1. hydroxylated m-ZrO₂(1̄11), bridging OH coverage 4.5 nm⁻², bis(cyclopentadienyl)ruthenium adsorbed, slab cell with a surface area of 1.33 nm²: r²SCAN+rVV10 minimum interatomic distance between H of the adsorbed molecule and Zr of the substrate surface 2.57 angstrom, total Bader charge of the adsorbed molecule 0.03 e